First-principles data

r²SCAN-D4//ωB97X-D3(BJ) predicts that the gas-phase conversion of TaF5 to Ta(PH2)F4 via protonolysis by PH3 with release of HF (remark: the same calculation in ωB97M-V missed its lab check on transition metals' reaction enthalpies) has a molar reaction enthalpy ΔrH at T = 298 K of 134.2 kJ mol⁻¹.
ωB97M-V//ωB97X-D3(BJ) gives the gas-phase ligand-exchange reaction W(CH3)6 + SiH2Cl2 → W(CH3)5Cl + SiH2ClCH3 (remark: not checked against measurements) a molar reaction enthalpy ΔrH at T = 298 K of -65.8 kJ mol⁻¹, a reaction Gibbs free energy (T = 100 °C, p = 1 bar) of -68.6 kJ mol⁻¹, a reaction Gibbs free energy (T = 200 °C, p = 1 bar) of -69.1 kJ mol⁻¹, a reaction Gibbs free energy (T = 300 °C, p = 1 bar) of -69.6 kJ mol⁻¹ and a reaction Gibbs free energy (T = 400 °C, p = 1 bar) of -70.0 kJ mol⁻¹.
r²SCAN-D4//ωB97X-D3(BJ) gives the gas-phase ligand exchange SiH3N(CH3)2 + Si(CH3)3(N(CH3)2) → SiH2(N(CH3)2)2 + SiH(CH3)3 (remark: not checked against measurements) a molar reaction enthalpy ΔrH at T = 298 K of -14.3 kJ mol⁻¹.
ωB97M-V//ωB97X-D3(BJ) predicts that the gas-phase abstraction SiH(N(CH3)2)3 + OH → SiH(N(CH2)(CH3))(N(CH3)2)2 + H2O has a molar reaction enthalpy ΔrH at T = 298 K of -111.1 kJ mol⁻¹, a reaction Gibbs free energy (T = 100 °C, p = 1 bar) of -118.0 kJ mol⁻¹, a reaction Gibbs free energy (T = 200 °C, p = 1 bar) of -120.0 kJ mol⁻¹, a reaction Gibbs free energy (T = 300 °C, p = 1 bar) of -122.2 kJ mol⁻¹ and a reaction Gibbs free energy (T = 400 °C, p = 1 bar) of -124.4 kJ mol⁻¹.
PBE0-D3(BJ)//ωB97X-D3(BJ) predicts that the gas-phase abstraction Ru(Me-amd)2(CO)2 + OH → Ru(CH3NC(CH2)NCH3)(Me-amd)(CO)2 + H2O (Me-amd: N,N'-dimethylacetamidinate) (remark: the same calculation in ωB97M-V missed its lab check on transition metals' reaction enthalpies) has a molar reaction enthalpy ΔrH at T = 298 K of -94.7 kJ mol⁻¹.
ωB97M-V//ωB97X-D3(BJ) gives the gas-phase reaction HfCpCl3 + cyclo[OSiH2OSiH2OSiH2OSiH2] → Hf(OSiH2OSiH2OSiH2OSiH2(cyclo[CHCHCHCHCH]))Cl3 (second reactant: a molecular model of a siloxane ring of four Si; surface modeled: silica) (remark: not checked against measurements; the new group bends back onto the metal, which a surface may not allow) a molar reaction enthalpy ΔrH at T = 298 K of 45.0 kJ mol⁻¹.
CCSD(T)//ωB97X-D3(BJ) predicts that the gas-phase ligand exchange TiHBr3 + BH3 → TiH2Br2 + BH2Br (remark: not checked against measurements) has a molar reaction enthalpy ΔrH at T = 298 K of 117.5 kJ mol⁻¹.
PBE0-D3(BJ)//ωB97X-D3(BJ) gives the gas-phase conversion of WOCl4 to WO(CH3CH2O)Cl3 via protonolysis by CH3CH2OH with release of HCl (remark: the same calculation in ωB97M-V missed its lab check on transition metals' reaction enthalpies) a molar reaction enthalpy ΔrH at T = 298 K of -32.5 kJ mol⁻¹.
ωB97M-V//ωB97X-D3(BJ) gives the gas-phase protolysis Rh(C2H4)2Cp + CH3C(O)OH → Rh(CH3C(O)O)(C2H4)2 + CpH (remark: this method missed its lab check on transition metals' reaction enthalpies) a molar reaction enthalpy ΔrH at T = 298 K of 74.2 kJ mol⁻¹, a reaction Gibbs free energy (T = 100 °C, p = 1 bar) of 73.2 kJ mol⁻¹, a reaction Gibbs free energy (T = 200 °C, p = 1 bar) of 73.3 kJ mol⁻¹, a reaction Gibbs free energy (T = 300 °C, p = 1 bar) of 73.6 kJ mol⁻¹ and a reaction Gibbs free energy (T = 400 °C, p = 1 bar) of 73.9 kJ mol⁻¹.
PBE0-D3(BJ)//ωB97X-D3(BJ) predicts that the gas-phase ligand-exchange reaction RuCl2(CO)3 + Zn(C2H5)2 → Ru(C2H5)Cl(CO)3 + Zn(C2H5)Cl (remark: not checked against measurements) has a molar reaction enthalpy ΔrH at T = 298 K of -107.3 kJ mol⁻¹.
PW6B95-D3(BJ)//ωB97X-D3(BJ) predicts that the gas-phase protolysis Hf(N(CH3)2)4 + CH3OH → Hf(N(CH3)2)3(CH3O) + HN(CH3)2 (remark: the same calculation in ωB97M-V missed its lab check on transition metals' reaction enthalpies) has a molar reaction enthalpy ΔrH at T = 298 K of -71.2 kJ mol⁻¹.
PW6B95-D3(BJ)//ωB97X-D3(BJ) gives the gas-phase ligand exchange Ru(acac)2(CO)2 + Al(CH3)3 → Ru(acac)(CH3)(CO)2 + Al(acac)(CH3)2 (acac: acetylacetonate) (remark: not checked against measurements) a molar reaction enthalpy ΔrH at T = 298 K of -146.7 kJ mol⁻¹.